Calculated properties

P<sub>3</sub>Pd<sub>6</sub>Sr<sub>2</sub> (P-62m) was studied in r²SCAN, where its bulk modulus K equals 111 GPa. Ge<sub>2</sub>Mo<sub>3</sub>SiTi<sub>3</sub> (P-62m) was studied in r²SCAN, where its bulk modulus K equals 185 GPa. CuNbRh<sub>2</sub> (P4/mmm) was studied in r²SCAN, where its bulk modulus K equals 239 GPa. Within r2SCAN+rVV10, BaSr5Te6 (C2/m) is found to have a bulk modulus K of 36 GPa.